DFT results

formula	system	method	remark	result
a-HfO2 with 6.7 F/nm²	ligand transfer F* + Hacac → acac* + HF, which hands acac to a top Hf atom (originally bonded to 5 F and 1 O), 1.19 nm² cell	HSE06-D3(BJ)//r2SCAN+rVV10	not checked against measurements; one patch of a glass that a learned potential made; the surface is metastable, as it has a lower form	adsorption energy before reaction (negative if bound) -1.62 eV; final-state energy before desorption, relative to the separated reactants -0.73 eV; reaction energy with the surface in its lowest-energy configuration found, separated reactants to separated products -0.48 eV
reaction 3/2 [RhCl(CO)2]2(g) + 11/2 SiH4(g) → Rh3Si4(s) + 3/2 SiCl2(g) + 6 CO(g) + 11 H2(g)	-	ωB97M(2) with measured sublimation enthalpies and rev-vdW-DF2's formation energy of the solid	the same calculation in ωB97M-V missed its lab check	ΔH_r at 298 K -2.38 eV
gas-phase dissociation BH2(NMe3) → BH2 + NMe3	-	B2GP-PLYP-D3(BJ)//ωB97X-D3(BJ)	not checked against measurements	bond dissociation energy (BDE) at 0 K 1.62 eV
non-crystalline Al2O3 carrying 7.2 OH per nm² of surface	surface Al atom (bonded to 5 O, and to N of the adsorbate; 1.9 Å below the adsorbate-free surface's top heavy atom) beside intact adsorbed 1,2,4-triazole, coverage 0.90 per nm²	r2SCAN ΔSCF on r2SCAN+rVV10 geometries	one small patch, and a learned potential made the glass; the surface is metastable, as it has a lower form	aluminum 2p3/2 core-electron binding energy shift (ΔCEBE) from the same level in the substrate 0.50 eV; initial-state contribution to the Al 2p3/2 core-level shift relative to the substrate peak 0.42 eV; final-state relaxation term in BE(Al 2p3/2) − BE(substrate Al 2p3/2) 0.08 eV
aqueous Si(OH)3-SiH2BH3⁻	before any attack on the bond shown by the dash	B3LYP-D4/C-PCM	continuum solvation is poor at so high a charge	length of the Si–Si bond to the leaving group 2.339 Å
Si(110), with one H on each top Si atom versus amorphous SiO2 with 4.1 OH per nm²	initial uptake of GeH4 with no inhibitor, precursor at 10 Pa	transition-state theory on r2SCAN+rVV10 (no better than guessing on published processes)	this method missed its lab check on sticking probabilities; first steps on ideal surfaces, not a film's selectivity; one patch of a glass that a learned potential made; the reference surface relaxed to a lower form; the slab has a lower form; this approach missed its lab check on selectivity; uptake on H-terminated Si(110) may be too high	log10 of the uptake rate on H-terminated Si(110) over that on SiO2 (400 °C) -5.1; log10 of the uptake rate on H-terminated Si(110) over that on SiO2 (500 °C) -4.3; log10 of the uptake rate on H-terminated Si(110) over that on SiO2 (600 °C) -3.7
N_O defect in a-In-Ga-Zn-O with a cation ratio of In:Ga:Zn = 1:4:1	at an O site originally bonded to Ga at 1.81 Å, Ga at 1.87 Å, Zn at 1.94 Å	HSE06 (relaxed in HSE06)	a learned potential made the glass; not checked against measurements, and a related check on crystals missed; one site in one model	energy of the oxygen vacancy filling reaction with half a molecule of N2 (defect charge 0 unfilled and -1 filled, Fermi level at the conduction band minimum, negative if favoured) -0.06 eV; energy of the oxygen vacancy filling reaction with half a molecule of N2 (defect charge +2 unfilled and -1 filled, Fermi level at the conduction band minimum, negative if favoured) -0.70 eV
compacted SiO2 glass	one CH4 molecule	PBE0-D3(BJ) on r2SCAN+rVV10 geometries	not checked against measurements; the glass is a bond-switching model	median permeation barrier over 5 cells (highest point on the lowest-barrier path through the glass, relative to the free gas) 2.60 eV; migration barrier from the lowest-energy site to the highest saddle point on the most favorable path through the glass, median across 5 simulation cells 2.58 eV
two-atom system of uncharged Kr and Hf in free space	lowest electronic state found, relative to the separate atoms	scalar-relativistic r2SCAN	not checked against measurements; lacks spin-orbit coupling, which matters here	E_int at R = 1.1 Å 141.9 eV; E_int at R = 1.2 Å 94.89 eV; E_int at R = 1.3 Å 63.79 eV; E_int at R = 1.4 Å 43.45 eV; E_int at R = 1.5 Å 29.86 eV; E_int at R = 1.6 Å 20.64 eV
amorphous Ga-Zn oxide (Ga:Zn = 1:2)	Zn atom (neighbours O at 1.96, 1.98, 1.99 and 2.20 Å; nearest metal Zn at 2.87 Å; 1.9 Å from the defect) at an O vacancy (charge +1; the missing O was bonded to 1 Ga and 2 Zn; nearest metals Ga at 1.7 Å, Zn at 1.9 Å, Zn at 2.3 Å, Ga at 3.0 Å and Ga at 3.5 Å)	DFT (r2SCAN)	not checked against measurements; a learned potential made the glass; the isotropic part lacks core polarization; this form is never the stable one in HSE06	isotropic part of the ⁶⁷Zn hyperfine interaction 90.0 MHz; smallest-magnitude principal value of the ⁶⁷Zn hyperfine tensor 82.0 MHz; ⁶⁷Zn hyperfine coupling A_yy (intermediate-magnitude principal value) 86.0 MHz; largest-magnitude principal value of the ⁶⁷Zn hyperfine tensor 101 MHz
Sc-substituted wurtzite GaN (16.7% cation-site substitution)	stress-free, one quasi-random Ga40Sc8N48 cell	hybrid DFT (HSE06)	not checked against measurements	electromechanical coupling factor kt² 4.2 %
H/Si(110) at a coverage of one H on every top-layer Si atom	etch step (*Si)(*SiH)SiH2 + H(g) → (*Si)SiH3 + *SiH• (H• breaking the Si-Si chain bond; once the site has reacted with 1 H2), 1.25 nm² cell	r2SCAN+rVV10	not checked against measurements; other bonds change too	reaction energy from separated reactants to product -0.27 eV